DFT results

| formula | space group | system | theory | remark | result |
|---|---|---|---|---|---|
| zinc-blende magnesium selenide | - | - | SOGGA11 | doubtful: the cells may be in different spin or electronic states, so their differences needn't come from the stated change | cell volume per atom 28 Å³ per atom |
| Cu3BiS4 | P-43m | - | r²SCAN | - | cell volume per atom 20 Å³ per atom |
| PdNb5 | Cmmm | -2% (010) biaxial strain | optPBE-vdW | - | DOS near E_F (about ±0.2 eV) 0.927 states/eV per atom; energy relative to the unstrained structure 12.07 meV per atom; average in-plane stress (tensile positive) -5.080 GPa |
| PbZnF6 | R-3 | - | r²SCAN | - | mass density 7.007 g/cm^3; ⟨d_NN⟩ 2.120 Å; lattice parameter a 6.587 Å; unit-cell parameter c 7.315 Å; avg. NN distance at the Zn site (12 neighbors) 2.557 Å |
| NiRbH | Cmcm | - | LDA | doubtful: it includes the strain energy of another functional's geometry | ΔH_f 0.1 eV per atom |
| LaCa2S3 | P-3m1 | - | LDA | - | ΔH_f -2.3 eV per atom |
| L12 Pd3Pt | - | - | optB86b-vdW+SOC | - | DOS near E_F (about ±0.2 eV) 1.796 states/eV per atom |
| δ-Al3Pd2 | - | +2% (11-20) biaxial strain | EAM (force field) | - | cell volume per atom 17 Å³ per atom |
| GaFe2MoN | P4/mmm | - | SevenNet-l3i5 (machine-learned potential) | - | bulk modulus K 257 GPa |
| RuMn4Ta | F-43m | - | PBEsol+DMFT | - | maximum PM-phase persistent d-shell moment 0.457 Bohr magnetons; largest equal-time local magnetic moment of any d shell 2.065 Bohr magnetons; ratio of the quasiparticle effective mass to the band mass 1.443 |
| zirconium triselenide | P2_1/m | +1.5% (001) biaxial strain | r2SCAN+D3(BJ) | - | largest Zr–ligand distance in the first coordination shell 2.918 Å; ε_zz (z normal to the (001) plane) -0.801 % |
| CoRuV6 | Pm-3 | - | PBEsol | - | calculated energy band gap 0.0 eV |
| ZrTl2Br6 | C2/m | - | HSE06 | - | cell volume per atom 35 Å³ per atom |
| Sn2YAl | I4/mmm | at the lattice parameters of MgYSn2 | PET-OMat-S (machine-learned potential) | - | softest optical mode frequency at q = 0 (negative if unstable) 82.94 cm-1 |
| hcp zinc | - | - | r²SCAN | - | product of resistivity and electron mean free path along the c direction 7.370 10⁻¹⁶ Ω m² |
| SbRh3 | Pm-3m | +2.4% (001) biaxial strain | PBEsol | - | cell volume per atom 15 Å³ per atom |
| magnesium gallium selenide | P-42m | - | HISS | - | softest optical mode frequency at q = 0 (negative if unstable) 85.45 cm-1 |
| stannite ZnAg2GeS4 | - | - | r²SCAN | - | electron band mass 0.18 m_0 |
| In2Ti2N | R-3m | - | PBEsol | - | bulk modulus K 115 GPa |
| ReHf | Pm-3m | - | vdW-DF3-opt2 | - | DOS near E_F (about ±0.2 eV) 0.707 states/eV per atom; Fermi velocity averaged over the Fermi surface 6.983 10⁵ m/s; Hill-averaged shear modulus G_H 84.40 GPa; Hill Young's modulus E_H 224.1 GPa; second-order elastic constant C11 339.4 GPa; second-order elastic constant C12 155.7 GPa |
| MgZn2O3 | P63mc | - | r²SCAN | - | cell volume per atom 12 Å³ per atom |
| AlInPAs | Cm | - | r²SCAN | - | calculated energy band gap 1.6 eV |
| HfHgLaAs3 | P2_1/m | - | PET-OMat-S (machine-learned potential) | - | cell volume per atom 24 Å³ per atom |
| CrGeS2 | R-3m | - | MACE-MPA-0 (machine-learned potential) | not the ground state | Hill-averaged shear modulus G_H 18.77 GPa; Hill Young's modulus E_H 48.96 GPa; second-order elastic constant C11 46.91 GPa; second-order elastic constant C12 19.05 GPa; second-order elastic constant C13 39.38 GPa; second-order elastic constant C33 167.1 GPa |